DFT results

[PBEsol on HSE06 geometries] wurtzite GaN (P63mc), Fe on Ga's site next to interstitial Be, charge +1, spin 2, about Cs symmetry, nucleus: N with 1 Be at 1.65 Å, 3 Ga at 1.98 to 2.03 Å and 1 Fe at 2.19 Å, 2.19 Å from the atom with the most spin, mean of 2 alike: ¹⁴N Fermi contact hyperfine constant = 4.41 MHz, ¹⁴N dipolar HFCC A_dip (A∥ = A_iso + 2A_dip) = 0.90 MHz, Voronoi spin population of the atom = 0.076 electrons
[DD-PBE0 on HSE06 geometries] wurtzite AlN (No. 186), Zn_Al-V_N associate, charge -1, spin 1/2, about Cs symmetry, nucleus: N with 4 Al at 1.87 to 1.89 Å, 1.88 Å from the atom with the most spin: ¹⁴N Fermi contact hyperfine constant = 21.8 MHz, ¹⁴N dipolar HFCC A_dip (A∥ = A_iso + 2A_dip) = 2.21 MHz, C_Q(¹⁴N) = -0.19 MHz, Voronoi spin population of the atom = 0.048 electrons
[r²SCAN on HSE06 geometries] h-BN, Mg_B-H_i associate, at the measured lattice, charge -1, spin 1/2, about Cs symmetry, nucleus: N with 3 B at 1.43 to 1.48 Å, 1.48 Å from the atom with the most spin, mean of 2 alike (remark: this charge is never the stable one; in a test radical the isotropic part was over 25% off the all-electron value): ¹⁴N Fermi contact hyperfine constant = 12.5 MHz, ¹⁴N dipolar HFCC A_dip (A∥ = A_iso + 2A_dip) = 2.00 MHz
[HSE] sinoite (Si2N2O), F_O-F_O associate, charge -1, spin 1/2, about Cs symmetry, nucleus: N with 3 Si at 1.72 to 1.77 Å, 1.77 Å from the atom with the most spin, mean of 2 alike (remark: this charge is never the stable one): ¹⁴N Fermi contact hyperfine constant = 17.8 MHz, ¹⁴N dipolar HFCC A_dip (A∥ = A_iso + 2A_dip) = 1.68 MHz, C_Q(¹⁴N) = -2.49 MHz, electric field gradient asymmetry parameter = 0.23, Voronoi spin population of the atom = 0.041 electrons, s contribution to the site's PAW-sphere spin magnetisation = 0.006 electrons
[PBEsol on HSE06 geometries] beta-Si3N4, substitutional vanadium impurity at the Si site, charge 0, spin 1/2, about Cs symmetry, nucleus: N with 2 Si at 1.72 Å and 1 V at 1.87 Å, 1.87 Å from the atom with the most spin: ¹⁴N Fermi contact hyperfine constant = -3.88 MHz, ¹⁴N dipolar HFCC A_dip (A∥ = A_iso + 2A_dip) = 1.78 MHz, C_Q(¹⁴N) = -1.41 MHz, Voronoi spin population of the atom = 0.031 electrons
[HSE] polar orthorhombic HfO2 (No. 29), N_O-Ta_Hf associate, charge +1, spin 1/2, on the O site with 3 Hf at a mean 2.10 Å, about C1 symmetry, nucleus: N with 1 Ta at 2.00 Å and 2 Hf at 2.25 to 2.26 Å, part of the defect and with the most spin (remark: the electron may be partly the host's own): ¹⁴N Fermi contact hyperfine constant = 21.3 MHz, ¹⁴N dipolar HFCC A_dip (A∥ = A_iso + 2A_dip) = 37.1 MHz, C_Q(¹⁴N) = 5.61 MHz, electric field gradient asymmetry parameter = 0.07, Voronoi spin population of the atom = 0.829 electrons, s contribution to the site's PAW-sphere spin magnetisation = 0.018 electrons